First-principles data

DFT (PBEsol) gives Pt11Ge6 (Amm2, orthorhombic) a shear modulus G of 37 GPa and a Young modulus of 106 GPa. DFT (r2SCAN) gives Li2Ca2IF5 (P4/nmm, tetragonal) a shear modulus G of 19 GPa and a Young modulus of 48 GPa. DFT (r2SCAN) predicts that TiNi4Ga3 (R-3m, rhombohedral) has a shear modulus G of 47 GPa and a Young modulus of 129 GPa. DFT (r2SCAN) predicts that Sc16Pt7Ge8 (P1, triclinic) has a shear modulus G of 41 GPa and a Young modulus of 108 GPa. r²SCAN+rVV10 predicts that Pd6Ge2Te (P-62m, hexagonal) has a shear modulus G of 26 GPa and a Young modulus of 75 GPa. DFT (r2SCAN) predicts that Sr2Y2HfCO2N2 (I4/mmm, tetragonal) has a shear modulus G of 94 GPa and a Young modulus of 228 GPa. DFT (r2SCAN) gives ZnSc3GaAl2O10 (P2/m, monoclinic) a shear modulus G of 86 GPa and a Young modulus of 224 GPa. r²SCAN+rVV10 gives NaLiMgSiTe4 (I-4) a shear modulus G of 8 GPa and a Young modulus of 21 GPa. r²SCAN+rVV10 gives BaW2O7 (P-3, trigonal) a shear modulus G of 48 GPa and a Young modulus of 120 GPa. DFT (r2SCAN) gives B2 MgTl (Pm-3m) a shear modulus G of 5 GPa and a Young modulus of 15 GPa. DFT (r2SCAN) gives Li2Sr4MgZn3Ga2N8 (P1, triclinic) a shear modulus G of 78 GPa and a Young modulus of 188 GPa. DFT (r2SCAN) predicts that LiAlSn2(BO3)4 (R-3, rhombohedral) has a shear modulus G of 76 GPa and a Young modulus of 191 GPa. r²SCAN+rVV10 predicts that Na2YBiTe4 (P2/m, monoclinic) has a shear modulus G of 20 GPa and a Young modulus of 51 GPa. r²SCAN+rVV10 predicts that Ba2NdN2 (Immm, orthorhombic) has a shear modulus G of 21 GPa and a Young modulus of 56 GPa. r²SCAN+rVV10 predicts that SrSmInSeS3 (Pnma) has a shear modulus G of 31 GPa and a Young modulus of 80 GPa. DFT (r2SCAN) gives Ti2TaMo2Ru2 (Pnma, orthorhombic) a shear modulus G of 120 GPa and a Young modulus of 308 GPa. DFT (r2SCAN) gives rutile titanium dioxide (P42/mnm, tetragonal) a shear modulus G of 121 GPa and a Young modulus of 309 GPa. As measured, it has a shear modulus of 112.4 GPa (rutile, 298 K, isotropic average) and a Young's modulus of 283 GPa (rutile, ceramic). DFT (r2SCAN) gives Ca6FeCrN6 (R3) a shear modulus G of 56 GPa and a Young modulus of 137 GPa. r²SCAN+rVV10 gives Hg11Te12 (P-42m, tetragonal) a shear modulus G of 9 GPa and a Young modulus of 25 GPa. r²SCAN+rVV10 gives GdSnI8O23Cl (P1, triclinic) a shear modulus G of 17 GPa and a Young modulus of 45 GPa. DFT (r2SCAN) predicts that Sr4NiO6 (R-3c, rhombohedral) has a shear modulus G of 59 GPa and a Young modulus of 149 GPa. DFT (r2SCAN) gives B-phase vanadium dioxide a shear modulus G of 65 GPa and a Young modulus of 173 GPa. r²SCAN+D4 gives SbS (P-3m1, trigonal) a shear modulus G of 17 GPa and a Young modulus of 44 GPa. DFT (r2SCAN) predicts that Ru3Be (P63/mmc) has a shear modulus G of 69 GPa and a Young modulus of 190 GPa. r²SCAN+U gives SrRuO3(O2) (P-1) a shear modulus G of 20 GPa and a Young modulus of 55 GPa. DFT (r2SCAN) predicts that Hf3N4 (hafnium(IV) nitride) (Pnma, orthorhombic) has a shear modulus G of 127 GPa and a Young modulus of 317 GPa. r²SCAN+rVV10 gives NaLiMg4GaAlTe8 (P-42m) a shear modulus G of 11 GPa and a Young modulus of 31 GPa. r²SCAN+rVV10 predicts that Nb4Pt4In3Ga (Pmm2, orthorhombic) has a shear modulus G of 60 GPa and a Young modulus of 162 GPa. DFT (r2SCAN) gives Rb3NdSb2O6 (P-3m1, trigonal) a shear modulus G of 25 GPa and a Young modulus of 62 GPa. DFT (r2SCAN) gives NaSr2Ni4Al2Si2 (P4/mmm, tetragonal) a shear modulus G of 22 GPa and a Young modulus of 53 GPa. r²SCAN+rVV10 gives B4AsP3 (P-43m, cubic) a shear modulus G of 164 GPa and a Young modulus of 369 GPa. r²SCAN+rVV10 gives SnGeTe2 (P21/m, monoclinic) a shear modulus G of 16 GPa and a Young modulus of 39 GPa.